1. monoclinic ordered GeS0.25Te0.25Se0.5 [Pm, #6], Bi substituting for Ge (Bi_Ge) (site 2 of 4), 1 in 16: r²SCAN calculated largest E_g near the Fermi energy 0.606 eV, calculated energy gap between occupied and unoccupied states 0.000 eV
2. AlGa5Se3S3, sheet: r²SCAN calculated largest E_g near the Fermi energy 2.289 eV, calculated energy gap between occupied and unoccupied states 2.289 eV
3. triclinic BiSbSeTe2 [P-1, #2], neutral vacant Sb site (Va_Sb), 30-atom cell: HSE06 calculated largest E_g near the Fermi energy 0.715 eV, largest local spin magnetic moment μ_spin 0.205 μ_B
4. Ge3SiO8 [P2/m]: WC calculated largest E_g near the Fermi energy 1.793 eV, calculated energy gap between occupied and unoccupied states 1.793 eV
5. orthorhombic ordered Mg0.125Zn0.875O [Amm2, #38], Ag substituting for Zn (Ag_Zn) (site 3 of 4), 1 in 14: HSE06 calculated largest E_g near the Fermi energy 1.415 eV, calculated energy gap between occupied and unoccupied states 0.000 eV, net μ_spin per cell 1 μ_B, largest local spin magnetic moment μ_spin 0.286 μ_B
6. triclinic Ge3Si4 [P1, #1], neutral Ge antisite on the Si site (Ge_Si) (site 4 of 8), 28-atom cell: GGA-PBE calculated largest E_g near the Fermi energy 0.545 eV, calculated energy gap between occupied and unoccupied states 0.545 eV
7. cotunnite-type BaBr2: HSE06@PBE calculated largest E_g near the Fermi energy 5.416 eV, calculated energy gap between occupied and unoccupied states 5.416 eV
8. orthorhombic YSc6InN8 [Cmmm, #65], neutral In antisite on the Sc site (In_Sc) (site 2 of 3), 32-atom cell: HSE06 calculated largest E_g near the Fermi energy 1.689 eV, calculated energy gap between occupied and unoccupied states 1.689 eV
9. monoclinic Ge3SSeTe [Cm, #8], neutral S self-interstitial (S_i), under -1.5% of biaxial strain in the (11-20) plane, 24-atom cell: GGA-PBEsol calculated largest E_g near the Fermi energy 0.243 eV, calculated energy gap between occupied and unoccupied states 0.243 eV
10. reidite (ZrSiO4) [I41/a, #88]: HSE06@PBE calculated largest E_g near the Fermi energy 6.300 eV, calculated energy gap between occupied and unoccupied states 6.300 eV [measured: ZrSiO4 (amorphous): band gap 6.0 eV]
11. PbSn3O4, Sb substituting for Pb (Sb_Pb) in a sheet, 1 in 4: HSE06 calculated largest E_g near the Fermi energy 3.312 eV, calculated energy gap between occupied and unoccupied states 0.211 eV, largest local spin magnetic moment μ_spin 0.053 μ_B
12. Hf5SiN8 [F-43m], neutral Hf vacancy (4-fold site), 28-atom cell: HSE06 calculated largest E_g near the Fermi energy 0.673 eV, calculated energy gap between occupied and unoccupied states 0.000 eV, net μ_spin per cell 2 μ_B, largest local spin magnetic moment μ_spin 0.415 μ_B